Calculated properties

[r2SCAN] MgS4ScY (Imma, #74): rms displacement u_rms of Y along [100] at T = 298 K = 0.101 angstrom, r.m.s. amplitude of vibration of yttrium parallel to the b axis at 298 K = 0.088 angstrom, rms vibrational amplitude of yttrium in the c direction at 298 K = 0.097 angstrom, rms displacement u_rms of Mg along [100] at T = 298 K = 0.099 angstrom, r.m.s. amplitude of vibration of magnesium parallel to the b axis at 298 K = 0.104 angstrom, rms vibrational amplitude of magnesium in the c direction at 298 K = 0.101 angstrom
[r2SCAN] LiP5 (Pna2_1, #33): E_form = -0.25 eV/atom
[r2SCAN+rVV10] CrPSSe3 (C2/m, #12), at 600 K: lattice thermal conductivity κL of an individual 100 nm crystallite along the a axis = 2.8 W/(m K), lattice thermal conductivity along the b axis within a single 100 nm grain = 1.8 W/(m K), intragrain lattice thermal conductivity along c for a grain size of 100 nm = 0.47 W/(m K)
[r2SCAN + SOC] double perovskite Ba2NaO6Re, conduction electrons: Seebeck coefficient (1e+18 cm⁻³ doping, 900 K) = -740 μV/K, Seebeck coefficient (1e+19 cm⁻³ doping, 900 K) = -542 μV/K, Seebeck coefficient (1e+20 cm⁻³ doping, 900 K) = -344 μV/K, Seebeck coefficient (1e+21 cm⁻³ doping, 900 K) = -152 μV/K
[r2SCAN] GeN2Sr (C2/c, #15), at 600 K: median mean free path of heat-carrying phonons = 4.0 nm, median vg of heat-carrying phonons = 2.5 km s⁻¹, median lifetime of the phonons responsible for heat conduction = 1.7 ps
[r2SCAN] InGa2CrS6 (C2/c), at 300 K: phonon frequency below which 50% of the heat is carried = 34 1/cm, phonon frequency below which 90% of the heat is carried = 111 1/cm
[r2SCAN] CaO8Ti2W (C2/m, #12): ε_inf = 5.48, optical refractive index = 2.34, optical birefringence = 0.226, normal-incidence reflectance below the band gap = 0.161, electronic polarizability = 20.7 Å³ per formula unit, max. polar LO freq. = 854 1/cm
[r2SCAN] ClO8Pr3Si2 (C2/c, #15), at 300 K: phonon frequency below which 50% of the heat is carried = 59 1/cm, phonon frequency below which 90% of the heat is carried = 296 1/cm
[r2SCAN] AsCV3 (Cmcm, #63) (remark: has imaginary modes; without LO-TO splitting): maximum zone-center phonon frequency (no LO-TO splitting) = 758 1/cm
[r2SCAN + SOC] spinel S4Y2Zn, p-type conduction (remark: The undoped crystal's own electrons and holes change the coefficient by 10 μV/K or more up to 10¹⁸ per cm³ at 900 K, and the second set's often at heavier doping and lower temperature too. Those values hang on the gap, and on giving electrons and holes the same relaxation time. r2SCAN usually makes a gap too narrow. HSE06 gives these bands a gap of 1.61 eV): maximum PF/τ at room temperature = 11 ×10¹⁰ W/(m K² s), maximum PF/τ at 600 K = 33 ×10¹⁰ W/(m K² s), maximum PF/τ at 900 K = 50 ×10¹⁰ W/(m K² s)
[r2SCAN + SOC] KPF6 (R-3), holes (remark: The holes are so heavy that they may hop rather than move in bands, which the calculation assumes): maximum PF/τ at room temperature = 8.0 ×10¹⁰ W/(m K² s), maximum PF/τ at 600 K = 10 ×10¹⁰ W/(m K² s), maximum PF/τ at 900 K = 9.3 ×10¹⁰ W/(m K² s)
[r2SCAN + SOC] Cs2In3 (I4/mmm), holes (remark: The undoped crystal's own electrons and holes change the coefficient by 10 μV/K or more up to 10²⁰ per cm³ at 300 K, up to 10²⁰ at 600 K and up to 10²⁰ at 900 K, and the second set's often at heavier doping and lower temperature too. Those values, of which some even have their sign reversed, hang on the gap, and on giving electrons and holes the same relaxation time. r2SCAN can close a real gap. HSE06 gives these bands a gap of 0.16 eV): maximum PF/τ at room temperature = 4.1 ×10¹⁰ W/(m K² s), maximum PF/τ at 600 K = 6.7 ×10¹⁰ W/(m K² s), maximum PF/τ at 900 K = 12 ×10¹⁰ W/(m K² s)
[r2SCAN+U] Cl8CrLi5 (Cmmm, #65): distance between the nearest chromium and chlorine atoms = 2.36 angstrom, distance between the nearest lithium and chlorine atoms = 2.47 angstrom
[r2SCAN] Nd4S12Si3 (R3c, #161): specific heat at constant volume at 298 K = 0.395 J g⁻¹ K⁻¹
[r2SCAN] NaNbS2 (P6_3/mmc, #194), at 300 K: size of cubic forces relative to harmonic forces in per cent for classical thermal motion = 15, four-phonon share of heat-carrying phonon scattering in per cent = 7, percentage contribution of tunneling to thermal conductivity = 1
[r2SCAN and r2SCAN+rVV10] AgGeInTe4 (I-4, #82) (remark: signs depend on the cell's orientation): EO coefficient r41 = -8.41 pm/V, EO coefficient r63 = -7.78 pm/V, EO coefficient r51 = 5.52 pm/V, EO coefficient r13 = 4.36 pm/V
[r2SCAN+rVV10] CrSe3Si (R-3, #148): net magnetization = 0.00 μB per atom
[r2SCAN] Hf3O3N2 (Cm): elastic constant C44 = 105 GPa, elastic constant C55 = 89.1 GPa, elastic constant C66 = 39.7 GPa, elastic constant C15 = 4.6 GPa, elastic constant C25 = -1.6 GPa, elastic constant C35 = -6.7 GPa
[r2SCAN] AlTaO4 (I41md), at 600 K: κL = 5.0 W/(m K), monoisotopic lattice thermal conductivity = 5.0 W/(m K), κ_lat (grain size 100 nm) = 3.8 W/(m K), thermal diffusivity due to phonons = 1.4 mm²/s, constant-volume volumetric heat capacity ρc_v = 3.64 MJ/(m³ K), heat-capacity-weighted relative anharmonic linewidth (% of phonon frequency) = 4.6
[r2SCAN] β-strontium carbodiimide (R-3m, #166): position of the strongest infrared absorption band = 2040 1/cm, absolute infrared intensity of the most intense band = 3340 km/mol, total integrated IR intensity = 4130 km/mol, max. polar LO freq. = 2187 1/cm
[HSE06 + SOC] Bi2HfMgO6 (R3, #146), conduction electrons: Seebeck coefficient (1e+18 cm⁻³ doping, 900 K) = -692 μV/K, Seebeck coefficient (1e+19 cm⁻³ doping, 900 K) = -494 μV/K, Seebeck coefficient (1e+20 cm⁻³ doping, 900 K) = -298 μV/K, Seebeck coefficient (1e+21 cm⁻³ doping, 900 K) = -120 μV/K
[r2SCAN+rVV10] CdPSb (C2, #5), at 300 K: κL,a = 3.3 W/(m K), lattice thermal conductivity along the b axis = 2.2 W/(m K), c-axis lattice thermal conductivity = 2.5 W/(m K)
[r2SCAN] MoO3 (Pnma) (remark: has imaginary modes): max. polar LO freq. = 1019 1/cm
[r2SCAN + SOC] AsSe3Si (R-3, #148), conduction electrons: Seebeck coefficient (1e+18 cm⁻³ doping, 300 K) = -572 μV/K, Seebeck coefficient (1e+19 cm⁻³ doping, 300 K) = -375 μV/K, Seebeck coefficient (1e+20 cm⁻³ doping, 300 K) = -188 μV/K, Seebeck coefficient (1e+21 cm⁻³ doping, 300 K) = -62 μV/K